DFT results

| crystal | symmetry | system | method | result | expt. |
|---|---|---|---|---|---|
| Si | - | - | PBE | bulk modulus 89 GPa | bulk modulus = 99 GPa (diamond) |
| tetragonal HgSn4S5 | No. 139 | - | PBE | density of states within about 0.2 eV of the Fermi level 0.225 states/eV per atom | - |
| Al2PBr | - | nanosheet | HSE06@PBE | calculated smallest direct gap 2.319 eV | - |
| MnGa | Pm-3m | on the lattice of MnNi | PBE | mean distance to the nearest neighbour 2.510 Å; mean distance from the Ga site to its 8 nearest neighbours 2.510 Å | - |